Computed values

According to r2SCAN, an O atom (bonded to 1 In, 1 Ga and 1 Zn; 3.09 Å from the defect) at an O vacancy (charge +2; the missing O was bonded to 1 In and 2 Zn; nearest metals In at 2.3 Å, Zn at 2.5 Å, Zn at 2.8 Å, Ga at 3.2 Å and Ga at 3.4 Å) in low-density a-InGaZnO4 model with ρ = 4.75 g·cm⁻³ (remark: such values missed their lab check; a learned potential made the glass) has a nuclear quadrupole coupling constant C_Q of ¹⁷O of 3.56 MHz and an EFG asymmetry parameter η of 0.53.